{"formula": "W2B", "sg": "I4/mcm, tetragonal", "case": "Pb at the W position, 6.25% Pb", "xc": "r²SCAN", "density of states within about 0.4 eV of the Fermi energy [states/eV per atom]": 0.472}
{"formula": "AlZr3C2 MAX phase", "sg": "P63/mmc, hexagonal", "case": "Sr at the Zr position (6-fold site), 1 in 18", "xc": "GGA-PBEsol", "energy of substitution [eV]": 5.45}